Simulation summary

| Formula | Symmetry | Case | Functional | Result |
|---|---|---|---|---|
| ordered Mg0.25Zn0.75S | #215 | -1.5% (001) biaxial strain | PET-MAD-S 1.6 (machine-learned potential) | E(ε) − E(0) 2.122 meV/atom; average of the two in-plane principal stresses (tension taken as positive) -1.191 GPa |
| Ba2GeO4 | #139 | ε_[001] = -1%, uniaxial | PBEsol | E(ε) − E(0) 0.675 meV/atom; σ (uniaxial, tension positive) -1.507 GPa |
| ordered Zn0.5Cd0.5P2 | #7 | strained +3% in shear between [010] and [001] | PBEsol+D3(BJ) | E(ε) − E(0) 2.049 meV/atom; σ_shear 1.062 GPa |
| In3Al4P7 | #160 | ε_[1-100] = +2.4%, uniaxial | PET-OMAD-S (machine-learned potential) | E(ε) − E(0) 3.973 meV/atom; σ (uniaxial, tension positive) 2.362 GPa |